Computed values

r2SCAN+rVV10 on rescaled rev-vdW-DF2 geometries predicts that a single Ag-for-Ir substitution 0.8 Å under the terminating Si plane of IrSi(011) (axes chosen so that b < a < c) (remark: the same calculation in rev-vdW-DF2 missed its lab check on pure metals) has a substitution energy of Ag for Ir relative to bulk Ag and bulk Ir of 0.96 eV and an energy of the impurity at this site relative to the same kind of site 3.5 Å deep (negative means more stable here) of -0.54 eV. RPBE + transition-state theory with r2SCAN vibrations gives a monovacancy on the (110) surface of bcc molybdenum (bulk-terminated surface) (remark: the same calculation in r2SCAN missed its lab check on pure metals' adatoms) a log10 of the in-plane defect diffusivity perpendicular to [001] in cm²/s at 300 °C of -11.9, a log10 δD_s (cm³/s) at 100 °C, ⊥ [001] of -43.4, a log10 δD_s (cm³/s) at 300 °C, ⊥ [001] of -31.1 and a log10 δD_s (cm³/s) at 400 °C, ⊥ [001] of -27.7. r2SCAN molecular dynamics gives the recoil ejection of Cl from the surface of Si0.5Ge0.5(100)-(2×1), with one H on each dimer atom, then modified (H replaced by Cl: 6.5 per nm²) (outermost Cl atom with 1 Cl-Ge bond to the surface, recoil along the outward surface normal, 1.22 nm² cell, 0 K) (remark: not checked against measurements; from the kinematics of one elastic head-on hit from behind, so not a sputtering threshold) an E<sub>min</sub> for He ions to deliver the threshold recoil of 10.8 eV, an E<sub>min</sub> for Ne ions to deliver the threshold recoil of 4.26 eV, an E<sub>min</sub> for Ar ions to deliver the threshold recoil of 3.95 eV, an E<sub>min</sub> for Kr ions to deliver the threshold recoil of 4.71 eV, an E<sub>min</sub> for Xe ions to deliver the threshold recoil of 5.88 eV and a minimum incident electron energy to transfer the threshold recoil energy of 60.1 keV. LAK ΔSCF on r2SCAN geometries gives an O atom (neighbours Ga at 1.89 Å (which has 4 O), In at 2.03 Å (4 O), Zn at 2.09 Å (4 O); 2.01 Å from the defect) at an O vacancy (charge 0; the missing O was bonded to 1 In, 2 Ga and 1 Zn; nearest metals Zn at 1.7 Å, Ga at 1.8 Å, Ga at 1.9 Å, In at 2.5 Å and Zn at 3.7 Å) in InGaZnO<sub>4</sub> in a low-density amorphous state at 5.24 g/cm³ (remark: not checked against measurements; a learned potential made the glass) an E<sub>B</sub>(O 1s) − ⟨E<sub>B</sub>(O 1s, defect-free film)⟩ of -0.32 eV. PBEsol (partly with r2SCAN force constants) + T-matrix and Boltzmann transport gives substitutional palladium in C (space group Fd-3m) (RTA at 300 K, q = -1, S = 3/2, n<sub>def</sub> = 1×10²⁰ cm⁻³, without phonon–carrier scattering) (remark: the same calculation in r2SCAN missed its lab check on dopants that give free carriers; leaves out scattering by the defect's spin or reorientation; from a small supercell, whose images affect the defect strongly) a cut-off frequency below which phonon modes account for 50% of the lattice heat conduction of 12 THz and a phonon MFP Λ at κ<sub>cum</sub>/κ<sub>L</sub> = 50% of 170 nm. r2SCAN+rVV10//rev-vdW-DF2 predicts that SiICH<sub>2</sub>CHCH<sub>2</sub>* dissociation to CH<sub>2</sub>CHCH<sub>2</sub>* + SiI* on NiSi<sub>2</sub>(111)-Si (remark: not checked against measurements) has an energy of reaction with all species adsorbed separately of 0.44 eV. transition-state theory on rev-vdW-DF2//r2SCAN+rVV10 predicts that the reaction [C2H2N3]H* + Hf(NMe2)4 → [C2H2N3]Hf(NMe2)3* + HNMe2 (Hf(NMe2)4 = tetrakis(dimethylamido)hafnium) at a full inhibitor layer of 1,2,4-triazole (bound by triazole → C2H3N3*; 3.8 per nm²) on bare Ru(0001) (1.57 nm² cell, gas at 10 Pa) (remark: not checked against measurements; with estimated vibrations) has a log10 of the net rate per site in s⁻¹ at 150 °C, for this reaction in the absence of competing ones of -10.4, a log10 of the net rate per site in s⁻¹ at 250 °C, for this reaction in the absence of competing ones of -9.7 and a log10 of the net rate per site in s⁻¹ at 350 °C, for this reaction in the absence of competing ones of -9.2. ωB97M-V/SMD//B3LYP-D4 with 12 explicit outer waters predicts that the reaction [Mn(H<sub>2</sub>O)<sub>6</sub>]²⁺ + H<sub>3</sub>SiO<sub>4</sub>⁻ ⇌ [Mn(H<sub>3</sub>SiO<sub>4</sub>)(H<sub>2</sub>O)<sub>5</sub>]⁺ + H<sub>2</sub>O in aqueous solution (ligand, in any protonation state: silicate) (remark: this method missed its lab check; the method's mean absolute error on like measurements is 1.8 log units) has a log10 of the stability constant at 25 °C of 2.1 and a Δ<sub>r</sub>G° at 25 °C of -12.0 kJ/mol. r2SCAN meta-GGA predicts that an In atom (neighbours O at 2.08, 2.11 and 2.14 Å; nearest metal In at 3.39 Å; 2.0 Å from the defect) with the most spin in its sphere at an O vacancy (charge +1; the missing O was bonded to 3 In; nearest metals In at 2.0 Å, In at 2.1 Å, In at 2.9 Å, In at 3.2 Å and In at 3.7 Å) in a-In-Zn-O (cation ratio In:Zn = 2:1) (remark: a learned potential made the glass; it may ionize in a larger cell; this form is never the stable one in HSE06) has an integrated s spin density within the atom's PAW sphere of 0.119 electrons, a p-projected spin density integrated over the atomic PAW sphere of 0.061 electrons and a d component of the site-projected spin magnetisation (PAW sphere) of -0.001 electrons. DFT (PBEsol) predicts that Al substituting for Si at the coincidence interface of tetragonal MoSi<sub>2</sub>(110) with Ti-terminated TiN(111) (0.71 nm² of interface per solute atom, surface cell ratio 4:9, relative rotation 0.1°, residual TiN strain 0.9% / 0.6%) (remark: not checked against measurements; an idealized interface, with no sites tried inside the TiN) has a ΔE<sub>seg</sub> for the lowest-energy segregation site, bulk MoSi<sub>2</sub> substitutional reference (negative = attractive) of -0.01 eV. HSE06 hybrid DFT predicts that the gallium–vacancy pair (V<sub>Si</sub>–Ga<sub>Si</sub>) in diamond cubic Si (spin-1/2 center with charge 0, near-Cs symmetry) has a sum of Ga atomic spin populations of 0.00 electrons and a sum of Si atomic spin populations of 1.00 electrons. PBEsol ΔSCF on r2SCAN+rVV10 geometries predicts that an In atom (in CH3In; bonded to C, and to 3 Co of the surface) of reacted InMe3 (split into CH3In (on Co) and 2 × CH3 (on Co)) on pristine Co(0001) (surface coverage 1.19 nm⁻²) (remark: its lab check passed, but had no case like this; its calibration, in a metal, may not carry over; other products may be lower) has an In 3d5/2 binding energy (referenced to the Fermi level, calibrated to one measured line) of 443.97 eV. HSE06 on r2SCAN geometries predicts that Fd-3m Ge with [Tl_Ge] = 1.4×10²¹ cm⁻³ (3.12% of lattice sites) (periodic charge-neutral doping, pristine r2SCAN lattice constants, SOC not included, using the L-valley conduction band edge) (remark: this method missed its lab check) has a blue shift of the absorption edge of 0.672 eV, a hole optical effective mass of 0.312 m₀ and an ω<sub>p</sub> (unscreened) of 2.46 eV. ωB97M-V//ωB97X-D3(BJ) gives the gas-phase dissociative ionization e⁻ + ZnI → Zn + I⁺ + 2 e⁻ (remark: not checked against measurements) a minimum energy thermochemically required for the reaction at 0 K of 11.30 eV. harmonic transition-state theory on rev-vdW-DF2 gives CH<sub>2</sub>CHC(O)CHCHCHC* → CH<sub>2</sub>CHC(O)CHCCHC* + H* on Ni(111) (remark: this method missed its lab check on barriers; close to its periodic image, so may depend on the cell's size) a log10(k<sub>f</sub>/s⁻¹) at 200 °C of 6.3, a log10(k<sub>f</sub>/s⁻¹) at 300 °C of 7.5 and a log10(k<sub>f</sub>/s⁻¹) at 400 °C of 8.4. r2SCAN+rVV10 predicts that BMe3 adsorbed on amorphous Al2O3 with 7.2 OH per nm² (coverage 0.90 × 10¹⁴ cm⁻², molecular state) (remark: one small patch, and a learned potential made the glass; the surface is metastable, as it has a lower form) has a deformation energy of the surface of 0.22 eV, a distortion energy of the adsorbate, E<sub>dist</sub>,ads of 0.89 eV, an adsorbate-surface interaction energy relative to the deformed fragments of -2.10 eV and an adsorption energy contribution from nonlocal vdW correlation of -0.31 eV. DFT (PBEsol) predicts that Ir (space group Fm-3m) (in tension along [100], other stresses relaxed) (remark: the same calculation in r2SCAN missed its lab check; in r2SCAN an instability sets in before the peak) has a theoretical tensile strength, taken at the first true-stress peak of 53.0 GPa. HSE06 on r2SCAN+rVV10 geometries predicts that GaN in the flat-layer P6_3/mmc-type hexagonal structure (planarity imposed), 33.3% of cation sites occupied by Sc (ε<sub>xx</sub> = ε<sub>yy</sub> = +3% referred to the wurtzite phase's (0001) plane, one SQS realization, Ga<sub>32</sub>Sc<sub>16</sub>N<sub>48</sub>) (remark: not checked against measurements) has a highest occupied level with respect to that of the wurtzite film, using the anions for alignment of 0.58 eV and a conduction band minimum relative to that of the wurtzite film, aligned at the anions of 0.30 eV. r2SCAN+rVV10 gives the reaction Mo(CO)6 → Mo(CO)6* (between the inhibitors) at a full inhibitor layer of isopropanol (bound by iPrOH → C3H7O* + ½ H2; 4.0 per nm²) on bare W(110) surface (1.48 nm² of surface per supercell) (remark: not checked against measurements; the inhibitors move aside, over an unknown barrier) a reaction energy before product desorption, relative to the separated reactants of -3.10 eV. HSE06 ΔSCF on r2SCAN+rVV10 geometries gives a surface O atom (bonded to Si, and to Mo of the adsorbate; level with the adsorbate-free surface's top heavy atom) beside the adsorbed product of the step O-H* + MoO2Cl2 → O-MoO2Cl* + HCl on 4H-SiC(0001), with one OH on each top Si atom (coverage 1.02 per nm²) (remark: its lab check passed, but had no case like this; an idealized termination; the product may have lower forms) a binding energy E<sub>b</sub> of the oxygen 1s level with respect to the vacuum level of the surface without adsorbates (calibrated to one measured line) of 535.57 eV. LAK predicts that Li<sub>2</sub>RhAl (space group F-43m) (remark: not checked against measurements) has a ρ₀λ product (constant mean free path approximation) of 9.50 ×10⁻¹⁶ Ω m². r2SCAN+rVV10//rev-vdW-DF2 predicts that the reaction Sc(Me-amd)3(g) + 3/2 [AlH(CH3)2]2(g) → Al3Sc(s) + 3 CH3CHNCH3(g) + 3/2 C2H4(g) + 3 HCN(g) + 3 H2(g) + 3 CH4(g) (Me-amd: N,N'-dimethylacetamidinate) (remark: this method missed its lab check, putting depositions too far uphill) has a ΔE<sub>elec</sub> of reaction of 9.58 eV, a free energy of reaction, ΔG<sub>r</sub>, at 200 °C and a partial pressure of 1 bar for each gas of 1.94 eV, a free energy of reaction, ΔG<sub>r</sub>, at 300 °C and a partial pressure of 1 bar for each gas of 0.53 eV and a free energy of reaction, ΔG<sub>r</sub>, at 400 °C and a partial pressure of 1 bar for each gas of -0.87 eV. r2SCAN meta-GGA gives TiB<sub>2</sub> (space group P6/mmm) a bulk modulus B<sub>0</sub> of 263 GPa. Experimentally, it has a bulk modulus of 246 GPa (ceramic, average over several tests, plate impact tests). DD-RSH-CAM predicts that tantalum substituting for niobium in trigonal LiNbO<sub>3</sub> (remark: the carriers may be the host's own; a charge may not be stable; a further charge may be stable) has a highest stable charge state of 4 e.